Computed values

| crystal | space group | functional | result | measured |
|---|---|---|---|---|
| tetragonal Li4PbS4 | I-42m | r2SCAN+rVV10 | volumetric mass density 3.09 g/cm³; ΔE vs. competing phases 232 meV per atom; crystal binding energy relative to isolated atoms 3.36 eV/atom | - |
| YCuTe2 | P3m1 | r²SCAN | volumetric mass density 6.00 g/cm³; ΔE vs. competing phases 30 meV per atom; crystal binding energy relative to isolated atoms 4.20 eV/atom | - |
| rock-salt hafnium(III) nitride | Fm-3m | PBE | volumetric mass density 13.60 g/cm³; crystal binding energy relative to isolated atoms 7.50 eV/atom; D(E_F) 0.31 per eV per atom | density 14 g/cm³, cohesive energy 7.57 eV per atom (cubic, atomization energy from thermochemical data at 298 K) |
| Pr2Ni2I | P63/mmc | r²SCAN | volumetric mass density 6.87 g/cm³; ΔE vs. competing phases 11 meV per atom; D(E_F) 0.80 per eV per atom | - |
| L12 scandium trialuminide | - | r²SCAN | volumetric mass density 3.07 g/cm³; crystal binding energy relative to isolated atoms 4.18 eV/atom; D(E_F) 0.312 per eV per atom | density 3.032 g/cm³ (X-ray density) |
| tetragonal Th2Ni2In | P4/mbm | r²SCAN | volumetric mass density 10.71 g/cm³; ΔE vs. competing phases -60 meV per atom; crystal binding energy relative to isolated atoms 5.25 eV/atom; D(E_F) 0.73 per eV per atom | - |
| LiPb2F5 | C2/m | r²SCAN | volumetric mass density 7.11 g/cm³; ΔE vs. competing phases 58 meV per atom; crystal binding energy relative to isolated atoms 4.10 eV/atom | - |
| tetragonal ZrSiTe (zirconium silicon telluride) | P4/nmm | r2SCAN+D4 | volumetric mass density 6.05 g/cm³; ΔE vs. competing phases -41 meV per atom; D(E_F) 0.22 per eV per atom | density 6.309 g/cm³ (tetragonal, X-ray density from lattice parameters) |